Simulation summary

At the LAK level, BaSrScBiO6 in R3 (remark: doubtful) shows a hole effective mass mh* harmonically averaged over directions of 2.827 m_e.

At the optB88-vdW level, PbNiC₂O₆ in R3̄m shows a hole effective mass mh* harmonically averaged over directions of 3.167 m_e and a maximum site-projected spin moment of 1.617 μ_B.

According to v2-sregTM, Cd3HgS3Se in Amm2 has a hole effective mass mh* harmonically averaged over directions of 0.256 m_e.

At the r2SCAN meta-GGA level, CaHfN2 in I41/amd shows a hole effective mass mh* harmonically averaged over directions of 0.605 m_e and a 50th-percentile optical transition energy of 5.034 eV.

At the r2SCAN meta-GGA level, BaCaSbH in P6₃mc (remark: doubtful) shows a hole effective mass mh* harmonically averaged over directions of 1.205 m_e.

According to r2SCAN+D4, monoclinic benzene (C₆H₆) (remark: doubtful) has a hole effective mass mh* harmonically averaged over directions of 3.918 m_e.

At the r2SCAN meta-GGA level, Sr₃As₂ in Fdd2 (remark: doubtful) shows a hole effective mass mh* harmonically averaged over directions of 1.652 m_e.

At the EV93 level, LiBSe₂ in I4̄2d shows a hole effective mass mh* harmonically averaged over directions of 0.414 m_e.